DFT results

Formula & Symmetry & Case & Functional & Electron-phonon resistivity at 300 K [μΩ cm] \\
\hline
GaCuBa & P$\bar{6}$m2, no. 187 & on the lattice of BaPdGa & GGA-PBEsol & 59.8 \\
NiHfTi & Fmmm, no. 69 & on the lattice of TiTaNi & GGA-PBEsol & 79.8 \\
TaTiN2 & P31m & - & GGA-PBEsol & 60.1 \\
Mo$_{4}$W$_{2}$Nb$_{3}$ & P$\bar{3}$m1, no. 164 & - & GGA-PBEsol & 5.1 \\